First-principles data

Crystal, Symmetry, System, Method, Remark, Result
HfWTi2O8, Cmmm, -, rSCAN, "doubtful: the run may have ended in a false, metastable or unconverged electronic or spin state", total magnetic moment per atom 0.1 Bohr magnetons per atom
cubic Au8Ca3, "Im-3m, cubic", at 3 GPa, DFT-PBEsol, -, DOS near EF (about ±0.4 eV) 0.411 states/eV per atom
monoclinic GeSiTi2, "C2/m, monoclinic", under biaxial strain of -1% in the (001) plane, revPBE, -, computed band gap 0.0 eV
In4S2SeTe, -, two-dimensional structure, r²SCAN+D3(BJ), -, computed band gap 1.8 eV
orthorhombic BaCoOS, "Cmcm, orthorhombic", "AFM, alternating (100) planes", DFT-PBEsol, -, total magnetic moment per atom 0.0 Bohr magnetons per atom
orthorhombic HfLi2PbSe4, "Pmm2, orthorhombic", at 1 GPa, DFT-PBEsol, -, computed band gap 0.3 eV
orthorhombic GeO8Si3, "Fmm2, orthorhombic", -, DFT-r2SCAN, -, volume per atom 18 Å³ per atom
trigonal Co3Cu4Ga, "P3m1, trigonal", -, DFT-PBEsol, -, DOS near EF (about ±0.2 eV) 0.615 states/eV per atom; spin polarization near EF -47.30 %; largest local spin magnetic moment μ_spin 1.611 Bohr magnetons